First-principles data

Compound  System  Functional  Remark  Result
H-covered Si(001)-2×1, strained by +3.0% in its plane  reaction PH3(g) + H* → PH2* + H2(g) (exchange with a surface group; the two bonds swap partners) at a surface Si atom, 2.51 nm² cell  rev-vdW-DF2//r2SCAN+rVV10  not checked against measurements  forward reaction barrier from the adsorbed state 2.07 eV; apparent barrier referenced to separated reactants 1.83 eV; backward barrier from the adsorbed products 2.17 eV; overall energy barrier including desorption (largest rise from any state to a later one) 2.07 eV
Ta_3 adsorbed on F-covered α-cristobalite SiO2(101) (4.9 F/nm²)  unreacted adsorbed state  r2SCAN+rVV10  this method missed its lab check; rests on an intact structure that is metastable against reacting with the surface; the flat form isn't level  energy of the heaped or upright form less the flat-lying form 0.41 eV
baddeleyite-type HfO2  nearest-neighbor N_O–H_i pair, charge 0, on the O site with 3 Hf at 2.04 to 2.14 Å, atom: O with 4 Hf at 2.12 to 2.28 Å and 1 N at 2.58 Å, 2.6 Å from the defect  PBEsol ΔSCF on r2SCAN geometries  such values missed their lab check  O 1s BE shift referenced to the same crystallographic site in the pristine host -0.15 eV; O 1s core-level binding energy shift relative to the average over O sites in the perfect crystal 0.09 eV
Ru(0001), with a quarter layer of O in hcp hollows (2×2)  C atom (bonded to 2 H, C and I) of intact adsorbed EtI, coverage 0.99 per nm²  PBEsol ΔSCF on r2SCAN+rVV10 geometries  its lab check passed, but had no case like this  C 1s core-level binding energy relative to EF (calibrated against one experimental peak) 284.50 eV
the aqueous cleavage of the Ge-O bond of GeCl2(OH)-OGeH3 (a cluster model of GeO2) by F⁻  3 further explicit waters, etchant at 1 mol/L, associative path  ωB97M-V/SMD//B3LYP-D4  this method missed its lab check  Int3 adduct free energy vs. free reactants (25 °C) -0.1 kJ mol⁻¹; ΔG(TS4) vs. separated reactants (Ge–O cleavage, 25 °C) 14.0 kJ mol⁻¹; free energy of the product complex with respect to the isolated reactants at 25 °C -3.7 kJ mol⁻¹
NH2/NH-terminated amorphous Si3N4 (4.3 NH2/nm², 4.3 NH/nm²)  reaction [C2H3O2]* + MoOF4 → F* + [C2H3O2]MoOF3 at a full inhibitor layer of acetic acid (bound by AcOH + NH2* → C2H3O2* + NH3; 4.3 per nm²), less one molecule per cell,, slab cell with a surface area of 1.16 nm²  HSE06-D3(BJ)//r2SCAN+rVV10  not checked against measurements; from a constrained structure, not a true saddle; its edge-sharing tetrahedra may be unusually reactive; one patch of a glass that a learned potential made; the slab has a lower form  transition-state energy referenced to the reactants at infinite separation 0.76 eV; transition-state energy relative to the adsorbed state 1.95 eV
CH3O on Mo(110) precovered with 1.7 ethylbenzene molecules per nm²  1.75 nm² cell, PhEt: ethylbenzene  RPBE//rev-vdW-DF2  the same calculation in rev-vdW-DF2 missed its lab check on clean surfaces; the search may have missed a lower arrangement of the layer  formation energy E_f with respect to gaseous CH4, H2O and H2 0.64 eV
clean tungsten (110) surface  reaction Si2Cl6 → Si(SiCl3)Cl2* + Cl* at a full inhibitor layer of (dimethylamino)trimethylsilane (bound by SiMe3(NMe2) → SiC5H14N* + ½ H2; 2.0 per nm²), less one molecule per cell,, slab cell with a surface area of 1.48 nm²  rev-vdW-DF2//r2SCAN+rVV10  not checked against measurements; other bonds change too  ΔE, separated reactants → adsorbed products -5.86 eV